Calculated properties

Task: estimate the r2SCAN + T-matrix and Boltzmann transport result for a Mo substitutional in Si-I (q = -1, 1 unpaired spin, defect density 1e20 cm⁻³, without phonon-carrier scattering) (remark: this method missed its lab check on dopants that give free carriers; leaves out scattering by the defect's spin or reorientation; sensitive to a small gap between the defect's levels).
Answer: average inverse relaxation time for phonon-defect scattering at 1 THz 0.32 ns⁻¹, average inverse relaxation time for phonon-defect scattering at 1.5 THz 2.1 ns⁻¹, average inverse relaxation time for phonon-defect scattering at 2 THz 15 ns⁻¹, average inverse relaxation time for phonon-defect scattering at 3 THz 160 ns⁻¹, average inverse relaxation time for phonon-defect scattering at 4 THz 140 ns⁻¹ and average inverse relaxation time for phonon-defect scattering at 6 THz 110 ns⁻¹

Task: estimate the HSE06 (partly with r2SCAN force constants) + T-matrix and Boltzmann transport result for Pt on Ga's site in wurtzite GaN (P63mc) (charge -1, 2 unpaired electrons, no free-carrier scattering, 1e20 defects/cm³) (remark: the same calculation in r2SCAN missed its lab check on dopants that give free carriers; the defect's scattering is probably a little low; leaves out scattering by the defect's spin or reorientation).
Answer: average inverse relaxation time for phonon-defect scattering at 1 THz 9.9 ns⁻¹, average inverse relaxation time for phonon-defect scattering at 1.5 THz 470 ns⁻¹, average inverse relaxation time for phonon-defect scattering at 2 THz 55 ns⁻¹, average inverse relaxation time for phonon-defect scattering at 3 THz 63 ns⁻¹, average inverse relaxation time for phonon-defect scattering at 4 THz 81 ns⁻¹ and average inverse relaxation time for phonon-defect scattering at 6 THz 69 ns⁻¹

Task: estimate the r2SCAN + T-matrix and Boltzmann transport result for Al on C's site in 4H-SiC (P63mc) (4H polytype, hexagonal (h) C site, charge +4, 1 unpaired electron, Al relaxed off the site, like an interstitial beside a vacancy, no free-carrier scattering, 1e20 defects/cm³) (remark: this method missed its lab check on dopants that give free carriers; the defect's scattering is probably a little low; leaves out scattering by the defect's spin or reorientation; rough, as its electronic state depends on the k-points).
Answer: average inverse relaxation time for phonon-defect scattering at 2 THz 2.1 ns⁻¹, average inverse relaxation time for phonon-defect scattering at 3 THz 16 ns⁻¹, average inverse relaxation time for phonon-defect scattering at 4 THz 100 ns⁻¹, average inverse relaxation time for phonon-defect scattering at 6 THz 320 ns⁻¹, average inverse relaxation time for phonon-defect scattering at 8 THz 200 ns⁻¹ and average inverse relaxation time for phonon-defect scattering at 12 THz 210 ns⁻¹

Task: estimate the PBEsol (partly with r2SCAN force constants) + T-matrix and Boltzmann transport result for interstitial C in beta-Si3N4 (P63/m) (charge -2, no free-carrier scattering, 1e20 defects/cm³) (remark: the same calculation in r2SCAN missed its lab check on dopants that give free carriers; the defect's scattering is probably a little low; this method makes the pure crystal's conductivity far too high).
Answer: average inverse relaxation time for phonon-defect scattering at 2 THz 2.3 ns⁻¹, average inverse relaxation time for phonon-defect scattering at 3 THz 22 ns⁻¹, average inverse relaxation time for phonon-defect scattering at 4 THz 42 ns⁻¹, average inverse relaxation time for phonon-defect scattering at 6 THz 120 ns⁻¹, average inverse relaxation time for phonon-defect scattering at 8 THz 140 ns⁻¹ and average inverse relaxation time for phonon-defect scattering at 12 THz 140 ns⁻¹

Q: What does PBEsol (partly with r2SCAN force constants) + T-matrix and Boltzmann transport give for Ta in an interstitial position in zinc blende BP (q = +1, defect density 1×10²⁰ cm⁻³, without phonon-carrier scattering) (remark: the same calculation in r2SCAN missed its lab check on dopants that give free carriers; from a small supercell, whose images affect the defect strongly)?
A: The average inverse relaxation time for phonon-defect scattering at 1.5 THz is 2.8 ns⁻¹, the average inverse relaxation time for phonon-defect scattering at 2 THz is 12 ns⁻¹, the average inverse relaxation time for phonon-defect scattering at 3 THz is 290 ns⁻¹, the average inverse relaxation time for phonon-defect scattering at 4 THz is 450 ns⁻¹, the average inverse relaxation time for phonon-defect scattering at 6 THz is 230 ns⁻¹ and the average inverse relaxation time for phonon-defect scattering at 8 THz is 240 ns⁻¹.

Q: What does PBEsol (partly with r2SCAN force constants) + T-matrix and Boltzmann transport give for a Mn-for-In substitution in cubic In$_{2}$O$_{3}$ (indium site with C2 site symmetry, charge +1, 3 unpaired electrons, no scattering by free carriers, 1e20 defects per cm³) (remark: the same calculation in r2SCAN missed its lab check on dopants that give free carriers; the defect's scattering is probably a little low; leaves out scattering by the defect's spin or reorientation)?
A: The average inverse relaxation time for phonon-defect scattering at 0.5 THz is 0.018 ns⁻¹, the average inverse relaxation time for phonon-defect scattering at 1 THz is 0.30 ns⁻¹, the average inverse relaxation time for phonon-defect scattering at 1.5 THz is 1.6 ns⁻¹, the average inverse relaxation time for phonon-defect scattering at 2 THz is 5.7 ns⁻¹, the average inverse relaxation time for phonon-defect scattering at 3 THz is 41 ns⁻¹ and the average inverse relaxation time for phonon-defect scattering at 4 THz is 52 ns⁻¹.

Task: estimate the r2SCAN + T-matrix and Boltzmann transport result for a Mg-for-Hf substitution in m-HfO$_{2}$ (q = +1, 1 unpaired spin, defect density 1e20 cm⁻³, without phonon-carrier scattering) (remark: this method missed its lab check on dopants that give free carriers; the defect's scattering is probably a little low; leaves out scattering by the defect's spin or reorientation; the host's anharmonic force constants fit less well than usual; rough, as a distortion around the defect is nearly unstable).
Answer: average inverse relaxation time for phonon-defect scattering at 1.5 THz 30 ns⁻¹, average inverse relaxation time for phonon-defect scattering at 2 THz 130 ns⁻¹, average inverse relaxation time for phonon-defect scattering at 3 THz 89 ns⁻¹, average inverse relaxation time for phonon-defect scattering at 4 THz 120 ns⁻¹, average inverse relaxation time for phonon-defect scattering at 6 THz 140 ns⁻¹ and average inverse relaxation time for phonon-defect scattering at 8 THz 150 ns⁻¹

Task: estimate the r2SCAN + T-matrix and Boltzmann transport result for Sr on C's site in C (Fd-3m) (charge +1, 3 unpaired electrons, no free-carrier scattering, 1e20 defects/cm³) (remark: this method missed its lab check on dopants that give free carriers; leaves out scattering by the defect's spin or reorientation).
Answer: average inverse relaxation time for phonon-defect scattering at 4 THz 340 ns⁻¹, average inverse relaxation time for phonon-defect scattering at 6 THz 280 ns⁻¹, average inverse relaxation time for phonon-defect scattering at 8 THz 52 ns⁻¹, average inverse relaxation time for phonon-defect scattering at 12 THz 85 ns⁻¹, average inverse relaxation time for phonon-defect scattering at 16 THz 170 ns⁻¹ and average inverse relaxation time for phonon-defect scattering at 24 THz 150 ns⁻¹

Q: What does HSE06 (partly with r2SCAN force constants) + T-matrix and Boltzmann transport give for a Ba-for-Ga substitution in monoclinic Ga$_{2}$O$_{3}$ (tetrahedrally coordinated Ga site, charge state -1, free-carrier scattering neglected, defect concentration 1 × 10²⁰ cm⁻³) (remark: the same calculation in r2SCAN missed its lab check on dopants that give free carriers; the defect's scattering is probably a little low)?
A: The average inverse relaxation time for phonon-defect scattering at 1.5 THz is 90 ns⁻¹, the average inverse relaxation time for phonon-defect scattering at 2 THz is 290 ns⁻¹, the average inverse relaxation time for phonon-defect scattering at 3 THz is 120 ns⁻¹, the average inverse relaxation time for phonon-defect scattering at 4 THz is 170 ns⁻¹ and the average inverse relaxation time for phonon-defect scattering at 6 THz is 130 ns⁻¹.

Q: What does r2SCAN + T-matrix and Boltzmann transport give for a vanadium-for-In substitution in ZnInGaO$_{4}$ (R3m) (ordered configuration, +1 charge state, spin moment 1 μ$_{B}$, carrier scattering excluded, defect density 1e20 cm⁻³) (remark: this method missed its lab check on dopants that give free carriers; the defect's scattering is probably a little low; leaves out scattering by the defect's spin or reorientation; the change in the bonds probably reaches beyond the atoms calculated; the real, disordered material conducts heat much less well)?
A: The average inverse relaxation time for phonon-defect scattering at 0.5 THz is 0.024 ns⁻¹, the average inverse relaxation time for phonon-defect scattering at 1 THz is 0.37 ns⁻¹, the average inverse relaxation time for phonon-defect scattering at 1.5 THz is 2.0 ns⁻¹, the average inverse relaxation time for phonon-defect scattering at 2 THz is 8.2 ns⁻¹, the average inverse relaxation time for phonon-defect scattering at 3 THz is 53 ns⁻¹ and the average inverse relaxation time for phonon-defect scattering at 4 THz is 49 ns⁻¹.

Q: What does HSE06 (partly with r2SCAN force constants) + T-matrix and Boltzmann transport give for a Sn-for-Zr substitution in monoclinic ZrO$_{2}$ (neutral charge state, defect density 1×10²⁰ cm⁻³) (remark: the same calculation in r2SCAN missed its lab check; the host's anharmonic force constants fit less well than usual)?
A: The average inverse relaxation time for phonon-defect scattering at 1.5 THz is 2.5 ns⁻¹, the average inverse relaxation time for phonon-defect scattering at 2 THz is 12 ns⁻¹, the average inverse relaxation time for phonon-defect scattering at 3 THz is 73 ns⁻¹ and the average inverse relaxation time for phonon-defect scattering at 6 THz is 27 ns⁻¹.

Task: estimate the r2SCAN + T-matrix and Boltzmann transport result for interstitial B in rutile GeO2 (P42/mnm) (charge +3, no free-carrier scattering, 1e20 defects/cm³) (remark: this method missed its lab check on dopants that give free carriers; the defect's scattering is probably a little low).
Answer: average inverse relaxation time for phonon-defect scattering at 1.5 THz 0.95 ns⁻¹, average inverse relaxation time for phonon-defect scattering at 2 THz 3.1 ns⁻¹, average inverse relaxation time for phonon-defect scattering at 3 THz 19 ns⁻¹, average inverse relaxation time for phonon-defect scattering at 4 THz 95 ns⁻¹, average inverse relaxation time for phonon-defect scattering at 6 THz 120 ns⁻¹ and average inverse relaxation time for phonon-defect scattering at 8 THz 130 ns⁻¹